Simulation summary

- (1 1 0)-oriented ordered Cd0.5Zn0.5Te surface (I-42d, #122), 6.7 Å thick: DFT (PBEsol) conduction band minimum below the vacuum level 3.67 eV